According to r²SCAN+rVV10, a polar o-phase (Pca21) ZrO2 (001) film with 6 layers of metal ions and vacuum on both sides (biaxially strained by -3%, bare surfaces, polar axis [001], surface polarity assigned as cut) (remark: not checked against measurements; the film left that phase as it relaxed, and what it became depends on the search) has an excess normal force per unit width per face along the 4.91 Å cell edge (positive in tension) of 2.99 N/m, a half the slab's total excess 2D stress perpendicular to the 4.91 Å lattice vector (tensile positive) of 12.70 N/m and an abs. excess shear stress (per face, along the 4.91 Å cell axis) of 5.85 N/m.